Computed values

- reconstructed bare monoclinic HfO$_2$(001) with O then replaced by 2 F at 2.8 per nm², recoil ejection of HfF from the surface, outward-normal kick to the whole HfF group incl. shared ligands, 4 Hf-O, 1 Hf-F and 1 F-Hf bonds to the surface, Hf 1.21 Å below the highest atom, 1.06 nm² cell, 0 K, one trajectory, 21.16 eV recoil, departing fragment = kicked atoms plus ligands that stayed on them, minus any that broke away: r2SCAN molecular dynamics force pulling the departing fragment back at t = 115.41 fs 2.35 eV/Å, force pulling the departing fragment back at t = 140.88 fs 2.60 eV/Å, force pulling the departing fragment back at t = 175.97 fs -1.27 eV/Å, force pulling the departing fragment back at t = 207.69 fs 0.89 eV/Å, force pulling the departing fragment back at t = 242.48 fs 1.25 eV/Å
- pristine Mo(110) after an uptake of 1.2 S atoms nm⁻², recoil ejection of MoS from the surface, 10.77 eV outward recoil normal to the surface applied to all of MoS including shared ligands, one trajectory, 10 Mo-Mo and 3 S-Mo bonds to the surface, Mo 1.66 Å below the highest atom, A = 0.84 nm², T = 0 K, fragment tracked as kicked atoms plus retained ligands, lost pieces excluded: r2SCAN molecular dynamics force pulling the departing fragment back at t = 14.31 fs 5.07 eV/Å, force pulling the departing fragment back at t = 28.76 fs 5.04 eV/Å, force pulling the departing fragment back at t = 47.12 fs 3.68 eV/Å, force pulling the departing fragment back at t = 69.28 fs 3.39 eV/Å, force pulling the departing fragment back at t = 101.69 fs 4.30 eV/Å, force pulling the departing fragment back at t = 169.54 fs 1.81 eV/Å
- (0001)-oriented fluorinated α-Al$_2$O$_3$ with 5.1 terminal F per nm² and 5.1 bridging F per nm², recoil ejection of AlF from the surface, AlF (bridging ligands included) given a 33.07 eV kick normal to and out of the surface, 5 Al-O and 2 F-Al bonds to the surface, Al lying 3.24 Å below the top atom, 1.37 nm² lateral cell, 0 K, one MD run, desorbing fragment = kicked atoms with retained ligands, minus any fragments that broke loose: r2SCAN molecular dynamics force pulling the departing fragment back at t = 37.67 fs 5.92 eV/Å, force pulling the departing fragment back at t = 44.59 fs 6.23 eV/Å, force pulling the departing fragment back at t = 53.11 fs 5.66 eV/Å, force pulling the departing fragment back at t = 64.49 fs 4.59 eV/Å, force pulling the departing fragment back at t = 78.71 fs 2.88 eV/Å, force pulling the departing fragment back at t = 97.52 fs 1.65 eV/Å
- dimerized Si(100) (2×1) carrying 1.7 I atoms/nm² on former H sites of an adlayer of one H per dimer atom, recoil ejection of SiI from the surface, kick along the outward normal to the group SiI as a whole, which has 3 Si-Si bonds to the surface and whose Si lies 2.28 Å below the highest atom, 1.18 nm² cell at 0 K, one trajectory after a recoil of 31.24 eV, the departing fragment being the kicked atoms with any ligands that hung on them, less any that have broken away: r2SCAN molecular dynamics force pulling the departing fragment back at t = 62.64 fs 1.61 eV/Å, force pulling the departing fragment back at t = 72.18 fs 1.40 eV/Å
- AlN(0001), with NH2 on three in four of the top Al atoms and NH3 on the rest, recoil ejection of Al(NH3) from the surface, kick along the outward normal to the group Al(NH3) as a whole, which has 3 Al-N bonds to the surface and whose Al lies 2.54 Å below the highest atom, 1.00 nm² cell at 0 K, one trajectory after a recoil of 23.66 eV, the departing fragment being the kicked atoms with any ligands that hung on them, less any that have broken away: r2SCAN molecular dynamics force pulling the departing fragment back at t = 5.31 fs 5.44 eV/Å, force pulling the departing fragment back at t = 10.67 fs 6.89 eV/Å, force pulling the departing fragment back at t = 15.98 fs 6.21 eV/Å, force pulling the departing fragment back at t = 22.75 fs 4.96 eV/Å, force pulling the departing fragment back at t = 30.12 fs 2.13 eV/Å, force pulling the departing fragment back at t = 37.37 fs 1.77 eV/Å